Simulation summary

## W7Mo24Pt (space group Fm-3m)
DFT (PBEsol) results
theoretical bandgap energy: 0.00 eV

## calcium metavanadate (CaV2O6) (space group Pnma)
hybrid DFT (HSE06) results
theoretical bandgap energy: 4.13 eV